Computed values

1. amorphous HfO₂ with 6.7 F atoms/nm², surface Hf atom (bonded to 3 O and 3 F, and to O of the adsorbate; 2.7 Å below the adsorbate-free surface's top heavy atom) beside intact adsorbed CO2, surface concentration Γ = 0.84 nm⁻²: HSE06 ΔSCF on r²SCAN+rVV10 geometries (remark: its lab check passed, but had no case like this; one small patch, and a learned potential made the glass; the surface is metastable, as it has a lower form; a bond of the surface opens; less sure for a transition metal in a compound) ΔE_B(Hf 4f7/2) relative to the substrate line 0.90 eV